First-principles data

Si-O bond breaking on silicon (modeled by the cluster SiH2(SiH3)-OH) by an aqueous HF etchant, plus 3 explicit H2O, etchant conc. 1 M, proceeding associatively by PBE0-D3(BJ)/SMD//B3LYP-D4 (remark: this method missed its lab check; the change with temperature is unreliable) → base-10 logarithm of the per-bond Eyring rate in s⁻¹ at 80 °C and an etchant concentration of 1 mol L⁻¹ 3.4
oxidative reaction of H2O2 with the Si–H bond of the silicon model cluster Si(SiH3)F2–H in aqueous medium, with 3 extra water molecules treated explicitly, 1 mol L⁻¹ etchant, oxidation via a multistep mechanism by r2SCAN-D4/SMD//B3LYP-D4 (remark: this method missed its lab check; the change with temperature is unreliable) → base-10 logarithm of the per-bond Eyring rate in s⁻¹ at 80 °C and an etchant concentration of 1 mol L⁻¹ 6.5
reaction [B(OH)3–F]⁻(aq) + H2O (B–F bond scission), 3 further explicit waters, in pure water, dissociative path by LC-ωPBE-D3(BJ)/SMD//B3LYP-D4 (remark: this method missed its lab check; the change with temperature is unreliable) → log₁₀(k_TST/s⁻¹) per bond (pure H₂O, 80 °C) 4.7, log₁₀(k_TST/s⁻¹) per bond (pure H₂O, 160 °C) 4.7
aqueous cleavage of the Si-O bond of Si(CH(CH3)2)(OH)2-OSiH3 (a cluster model of a low-k film or a silane's monolayer) by OH⁻, plus 3 explicit H2O, etchant conc. 1 M, proceeding associatively by ωB97M-V/C-PCM//B3LYP-D4 (remark: this method missed its lab check; the change with temperature is unreliable) → base-10 logarithm of the per-bond Eyring rate in s⁻¹ at 80 °C and an etchant concentration of 1 mol L⁻¹ 4.6
aqueous cleavage of the Si-Si bond of SiF-Si under the dimer of a nine-atom cage cut from Si(100) and capped with H (a cluster model of silicon) by F⁻, plus 3 explicit H2O, etchant conc. 1 M, proceeding associatively by LC-ωPBE-D3(BJ)/SMD//B3LYP-D4 (remark: this method missed its lab check; the change with temperature is unreliable; rough, as its top isn't a saddle) → base-10 logarithm of the per-bond Eyring rate in s⁻¹ at 80 °C and an etchant concentration of 1 mol L⁻¹ -2.9
aqueous cleavage of the Hf-O bond of Hf(OH)3-OZr(OH)3 (a cluster model of doped or mixed HfO2) by H2O2 (keeping its O-O bond), 3 extra explicit H2O, [etchant] = 1 M, incoming ligand coordinates to the metal first by ωB97M-V/C-PCM//B3LYP-D4 (remark: this method missed its lab check; the change with temperature is unreliable; the metal has fewer neighbors than in many solids, so may react far more easily than its film; the metal may hold too few waters; ωB97M-V's barriers on metals are below measured ones; forms with a further bridge, which can be much lower, were left out) → base-10 logarithm of the per-bond Eyring rate in s⁻¹ at 80 °C and an etchant concentration of 1 mol L⁻¹ 3.9
aqueous cleavage of the Si-Si bond of SiH2(OH)-SiH2BH3⁻ (a cluster model of boron-doped silicon) by OH⁻, plus 3 explicit H2O, etchant conc. 1 M, proceeding associatively by r2SCAN-D4/SMD//B3LYP-D4 (remark: this method missed its lab check; the change with temperature is unreliable; continuum solvation is poor at so high a charge; B3LYP-D4 and ωB97M-V disagree, so the saddle may be misplaced) → base-10 logarithm of the per-bond Eyring rate in s⁻¹ at 80 °C and an etchant concentration of 1 mol L⁻¹ -2.3
Si(OH)2-Si + H2O2 reaction (aqueous Si-Si oxidation, Si(100) modeled as an edge of the H-terminated Si10 cage), with 3 extra water molecules treated explicitly, 1 mol L⁻¹ etchant, oxidation via a multistep mechanism by ωB97M-V/C-PCM//B3LYP-D4 (remark: this method missed its lab check; the change with temperature is unreliable) → base-10 logarithm of the per-bond Eyring rate in s⁻¹ at 80 °C and an etchant concentration of 1 mol L⁻¹ -1.5
hydrolytic Si–N scission by the acid H3O⁺(aq) in a Si(OH)2F-NHSiH3 cluster representing silicon nitride, plus 3 explicit H2O, etchant conc. 1 M, proceeding associatively by LC-ωPBE-D3(BJ)/SMD//B3LYP-D4 (remark: this method missed its lab check; the change with temperature is unreliable; ωB97M-V's Si-N barriers are far below those from measured etch rates) → base-10 logarithm of the per-bond Eyring rate in s⁻¹ at 80 °C and an etchant concentration of 1 mol L⁻¹ 3.3, base-10 logarithm of the per-bond Eyring rate in s⁻¹ at 160 °C and an etchant concentration of 1 mol L⁻¹ 3.2
Si-O bond breaking by F⁻ (aqueous, SiO_xN_y cluster model Si(NH2)3-OSiH3), plus 3 explicit H2O, etchant conc. 1 M, proceeding associatively by PBE0-D3(BJ)/SMD//B3LYP-D4 (remark: this method missed its lab check; the change with temperature is unreliable) → base-10 logarithm of the per-bond Eyring rate in s⁻¹ at 80 °C and an etchant concentration of 1 mol L⁻¹ 1.0
Si-N bond breaking by H3PO4(aq) in SiCN modeled as a Si(NH2)3-N(CH3)2 cluster, plus 3 explicit H2O, etchant conc. 1 M, proceeding associatively by LC-ωPBE-D3(BJ)/SMD//B3LYP-D4 (remark: this method missed its lab check; the change with temperature is unreliable; probably overstates the barrier, as another protonated group would leave first; ωB97M-V's Si-N barriers are far below those from measured etch rates) → base-10 logarithm of the per-bond Eyring rate in s⁻¹ at 80 °C and an etchant concentration of 1 mol L⁻¹ 5.2, base-10 logarithm of the per-bond Eyring rate in s⁻¹ at 160 °C and an etchant concentration of 1 mol L⁻¹ 6.7
the aqueous cleavage of the Si-Si bond of Si(OH)3-SiH3 (a cluster model of silicon) by HF2⁻, 4 further explicit waters, etchant at 1 mol/L, associative path by LC-ωPBE-D3(BJ)/SMD//B3LYP-D4 (remark: this method missed its lab check; the change with temperature is unreliable) → base-10 logarithm of the per-bond Eyring rate in s⁻¹ at 80 °C and an etchant concentration of 1 mol L⁻¹ 0.7
hydrolytic cleavage of the silicon–nitrogen bond of the SiCN model compound Si(CH2SiH3)(OH)2-NHSiH3 by H3O⁺ in aqueous acid, plus 3 explicit H2O, etchant conc. 1 M, proceeding associatively by PBE0-D3(BJ)/SMD//B3LYP-D4 (remark: this method missed its lab check; the change with temperature is unreliable; ωB97M-V's Si-N barriers are far below those from measured etch rates) → base-10 logarithm of the per-bond Eyring rate in s⁻¹ at 80 °C and an etchant concentration of 1 mol L⁻¹ 4.8, base-10 logarithm of the per-bond Eyring rate in s⁻¹ at 160 °C and an etchant concentration of 1 mol L⁻¹ 4.3
cleavage of the Si–F bond in Si(SiH3)3–F (a cluster model of halogen-etched silicon) by NH3 in aqueous solution, plus 3 explicit H2O, etchant conc. 1 M, proceeding associatively by PBE0-D3(BJ)/SMD//B3LYP-D4 (remark: this method missed its lab check; the change with temperature is unreliable) → base-10 logarithm of the per-bond Eyring rate in s⁻¹ at 80 °C and an etchant concentration of 1 mol L⁻¹ 0.0
aqueous cleavage of the Si-O bond of Si(OH)3-OSO2OH (a cluster model of SiO2 in sulfuric acid) by H3PO4, plus 3 explicit H2O, etchant conc. 1 M, proceeding associatively by LC-ωPBE-D3(BJ)/SMD//B3LYP-D4 (remark: this method missed its lab check; the change with temperature is unreliable) → base-10 logarithm of the per-bond Eyring rate in s⁻¹ at 80 °C and an etchant concentration of 1 mol L⁻¹ 7.3, base-10 logarithm of the per-bond Eyring rate in s⁻¹ at 160 °C and an etchant concentration of 1 mol L⁻¹ 8.0
hydrolytic Si–N scission by the acid H3O⁺(aq) in a Si(NH2)3-NH2 cluster representing silicon nitride, plus 3 explicit H2O, etchant conc. 1 M, proceeding associatively by ωB97M-V/C-PCM//B3LYP-D4 (remark: this method missed its lab check; the change with temperature is unreliable; ωB97M-V's Si-N barriers are far below those from measured etch rates) → base-10 logarithm of the per-bond Eyring rate in s⁻¹ at 80 °C and an etchant concentration of 1 mol L⁻¹ 7.8, base-10 logarithm of the per-bond Eyring rate in s⁻¹ at 160 °C and an etchant concentration of 1 mol L⁻¹ 9.0
wet-etch step in which aqueous H3O⁺ breaks the Si-F bond of Si(SiH3)3-F (a model cluster for silicon previously etched with a halogen) by acid hydrolysis, 3 extra explicit H2O, [etchant] = 1 M, direct route, no adduct by DLPNO-CCSD(T)/CBS//B3LYP-D4 plus ωB97M-V/SMD solvation (remark: this method missed its lab check; the change with temperature is unreliable; a structure keeps a stray imaginary mode; rough, as its top isn't a saddle; probably too high, as the hydronium must stay beside the bond) → base-10 logarithm of the per-bond Eyring rate in s⁻¹ at 80 °C and an etchant concentration of 1 mol L⁻¹ -3.1, base-10 logarithm of the per-bond Eyring rate in s⁻¹ at 160 °C and an etchant concentration of 1 mol L⁻¹ -1.8
the aqueous cleavage of the Si-C bond of Si(OH)3-CH3 (a cluster model of a low-k organosilicate) by OH⁻, 3 further explicit waters, etchant at 1 mol/L, associative path by LC-ωPBE-D3(BJ)/SMD//B3LYP-D4 (remark: this method missed its lab check; the change with temperature is unreliable) → base-10 logarithm of the per-bond Eyring rate in s⁻¹ at 80 °C and an etchant concentration of 1 mol L⁻¹ -9.7
the aqueous oxidation of the Si-Si bond of SiH2-Si on an edge of a ten-atom cage cut from silicon and capped with H, as on a (100) face (a cluster model of silicon) by H2O2, 3 further explicit waters, etchant at 1 mol/L, multistep oxidation by PBE0-D3(BJ)/SMD//B3LYP-D4 (remark: this method missed its lab check; the change with temperature is unreliable; a lower path may exist) → base-10 logarithm of the per-bond Eyring rate in s⁻¹ at 80 °C and an etchant concentration of 1 mol L⁻¹ -7.2
Si-O bond breaking by HCl(aq) in SiO2 modeled as a SiF3-OSiH3 cluster, 1 M pre-complexed etchant, +3 explicit H2O, associative route by ωB97M-V/C-PCM//B3LYP-D4 (remark: this method missed its lab check; the change with temperature is unreliable) → base-10 logarithm of the per-bond Eyring rate in s⁻¹ at 80 °C and a pre-associated etchant concentration of 1 mol L⁻¹ -1.6
Si-O bond-breaking step in wet etching of low-k OSG (modeled by the Si(CH3)(OH)2-OH cluster) by aqueous F⁻, plus 3 explicit H2O, etchant conc. 1 M, proceeding associatively by LC-ωPBE-D3(BJ)/SMD//B3LYP-D4 (remark: this method missed its lab check; the change with temperature is unreliable) → base-10 logarithm of the per-bond Eyring rate in s⁻¹ at 80 °C and an etchant concentration of 1 mol L⁻¹ -2.8
aqueous cleavage of the Si-C bond of Si(OH)3-CH=CH2 (a cluster model of a low-k film, as made or after a plasma) by F⁻, plus 3 explicit H2O, etchant conc. 1 M, proceeding associatively by r2SCAN-D4/SMD//B3LYP-D4 (remark: this method missed its lab check; the change with temperature is unreliable) → base-10 logarithm of the per-bond Eyring rate in s⁻¹ at 80 °C and an etchant concentration of 1 mol L⁻¹ -7.1
aqueous cleavage of the Si-O bond of Si(OH)2-O in the ring Si(OH)2O(SiH2O)2 (a cluster model of strained SiO2) by F⁻, plus 3 explicit H2O, etchant conc. 1 M, proceeding associatively by LC-ωPBE-D3(BJ)/SMD//B3LYP-D4 (remark: this method missed its lab check; the change with temperature is unreliable) → base-10 logarithm of the per-bond Eyring rate in s⁻¹ at 80 °C and an etchant concentration of 1 mol L⁻¹ 3.0
Zr-O bond-breaking step in the wet etch of Zr(OH)3-OSi(OH)3 (cluster model of Zr silicate) by aqueous HF with H3O⁺, 1 M pre-complexed etchant, +3 explicit H2O, new metal-ligand bond forms first by LC-ωPBE-D3(BJ)/SMD//B3LYP-D4 (remark: this method missed its lab check; the change with temperature is unreliable; the metal has fewer neighbors than in many solids, so may react far more easily than its film; the metal may hold too few waters; ωB97M-V's barriers on metals are below measured ones; forms with a further bridge, which can be much lower, were left out) → base-10 logarithm of the per-bond Eyring rate in s⁻¹ at 80 °C and a pre-associated etchant concentration of 1 mol L⁻¹ 3.4